DFT results

At the r²SCAN+DMFT at 600 K level, CoNb2O6 (cobalt niobate) [P4_2/mnm] shows a magnetic-ion contribution to the states at the poorer edge of the DMFT gap (0 if there is no gap or a wide band sets it) of 3 %.
According to r2SCAN, Zr4Ti3 [P-6] has a volume of 20.9 A^3/atom.
According to r²SCAN+U, AlVO3 [R-3] (remark: the magnetic order is undecided) has a magnetic moment of 0.00 Bohr magnetons per atom.
According to r2SCAN, SnB4O7 [Pmn21] has a density ρ of 4.44 g/cm3, an energy above the convex hull of competing phases of -1 meV/atom and a crystal binding energy relative to isolated atoms of 6.36 eV atom⁻¹. When it is measured, the density is 4.44 g/cm³ (β, calculated from X-ray cell).